Calculated properties

We ran PBE0@PBE on Al2GaSb3 (P3m1, trigonal) and found that its computed bandgap is 1.6 eV.